Computed values

[r2SCAN meta-GGA] MoNb4Ta4 (space group I4/mmm), (310)-oriented surface: surface energy γ = 2.69 J m-2
[RPBE] N3Sc2Ti (space group I4/mmm), (001)-oriented surface: N adsorption energy (RPBE) = 0.78 eV